Crystal	Space group	Functional	Magnetization M [μ_B/atom]
cobalt tin silicide (Co3SnSi)	Pmmm	r2SCAN meta-GGA	0.29
intermetallic WTc4	I4/m	r2SCAN meta-GGA	0.00
NiMoO3	Cmcm	r2SCAN+U	0.00
intermetallic MnAl2Sn	Pmmn	r2SCAN meta-GGA	0.00
cadmium aluminum bismuth selenide (CdAlBiSe)	P3m1	r2SCAN+D4	0.00
palladium hafnium oxide (PdHf2O5)	P2_12_12_1	r2SCAN meta-GGA	0.00
copper tantalum tungsten oxide (CuTaWO7)	P1	r2SCAN+rVV10	0.00
TlGeTe	R-3m	r2SCAN+rVV10	0.00
zinc palladium gallium telluride (ZnPdGa2Te5)	Pnc2	r2SCAN+rVV10	0.00
copper silicide (Cu5Si2)	C2/m	r2SCAN meta-GGA	0.00
Ga2SbAs3	Cmc2_1	r2SCAN+rVV10	0.00
silver magnesium aluminum selenide (AgMg2AlSe4)	I-42m	r2SCAN+rVV10	0.00